Simulation summary

At the HSEsol level, V4ZnGeC2 (space group P-6m2) shows a density of states within about 0.2 eV of the Fermi level of 0.413 states/eV per atom.